| Crystal | Symmetry | Functional | Remark | E_f [eV per atom] |
|---|---|---|---|---|
| CaPbHf2O6 | P4/mmm, tetragonal | r²SCAN | doubtful: it includes the strain energy of another functional's geometry | -3.21 |